Crystal	Space group	Case	Functional	Result
Ni2PtMn	P4/mmm	in the MnPtPd2 lattice	DFT-PBEsol	average distance from each atom to its closest neighbor 2.721 Å; mean distance between the nickel site and the 12 closest atoms 2.725 Å
Fe5SbAs3	Imm2	shear strain of +6.75% between the [001] and [100] directions	DFT-PBEsol	average distance from each atom to its closest neighbor 2.371 Å; minimum first-shell distance around Sb 2.495 Å; distance from Sb to its farthest first-shell neighbor 2.620 Å
Cu5FeZr6	Immm	in the Zr6FeCd5 lattice	DFT-PBEsol	average distance from each atom to its closest neighbor 2.877 Å; mean distance between the copper site and the 14 closest atoms 3.168 Å
GaVF3	Pm-3m	+2% biaxial (001) strain at constant perpendicular cell length	DFT-HSE06	average distance from each atom to its closest neighbor 2.267 Å; minimum first-shell distance around F 2.073 Å; distance from F to its farthest first-shell neighbor 2.114 Å
Cu2Pd6B	Fm-3m	in the Pd6Ag2B lattice	DFT-r2SCAN	average distance from each atom to its closest neighbor 2.245 Å; mean distance between the copper site and the 12 closest atoms 2.866 Å
AlY3Mg2	P-3m1	in the Mg2Y3In lattice	DFT-r2SCAN	average distance from each atom to its closest neighbor 3.248 Å; mean distance between the aluminum site and the 8 closest atoms 3.258 Å
In3Te4	R-3m	under uniaxial strain of +1.6% in the [1-100] direction, other dimensions fixed	r2SCAN+D3(BJ)	average distance from each atom to its closest neighbor 2.938 Å; minimum first-shell distance around Te 2.871 Å; distance from Te to its farthest first-shell neighbor 3.266 Å
SiO2	Fd-3m	+4.5% uniaxial strain along [111], other dimensions held	DFT-r2SCAN	average distance from each atom to its closest neighbor 1.625 Å; minimum first-shell distance around O 1.621 Å; distance from O to its farthest first-shell neighbor 1.646 Å
Ru4InCo	Pm	in the CoInNi4 lattice	DFT-PBEsol	average distance from each atom to its closest neighbor 2.453 Å; mean distance between the ruthenium site and the 12 closest atoms 2.567 Å
NbV2W9	Immm	+5.4% shear strain between [010] and [001]	DFT-r2SCAN	average distance from each atom to its closest neighbor 2.637 Å; minimum first-shell distance around W 2.622 Å; distance from W to its farthest first-shell neighbor 3.211 Å
NbGe2	I4/mmm	+1.5% biaxial strain in the (001) plane, other dimensions held	DFT-r2SCAN	average distance from each atom to its closest neighbor 2.779 Å; minimum first-shell distance around Ge 2.769 Å; distance from Ge to its farthest first-shell neighbor 2.868 Å
CH6BF4N3	R3m	-	HSE06+D3	average distance from each atom to its closest neighbor 1.160 Å; minimum first-shell distance around B 1.384 Å; distance from B to its farthest first-shell neighbor 1.409 Å
VNbCr2O8	P2/m	in the Ti2NbVO8 lattice	DFT-PBEsol	average distance from each atom to its closest neighbor 1.946 Å; mean distance between the chromium site and the 6 closest atoms 1.973 Å
Co4P4Se3S	R3	on the lattice of Rh4P4Se3S	DFT-HSE06	average distance from each atom to its closest neighbor 2.298 Å; mean distance between the cobalt site and the 6 closest atoms 2.404 Å
P2Se3	P-3m1	on the lattice of As2Se3	r2SCAN+D3(BJ)	average distance from each atom to its closest neighbor 2.598 Å; mean distance between the phosphorus site and the 6 closest atoms 2.642 Å
LuOI	P4/nmm	in the NpOI lattice	rVV10	average distance from each atom to its closest neighbor 2.660 Å; mean distance between the lutetium site and the 4 closest atoms 2.266 Å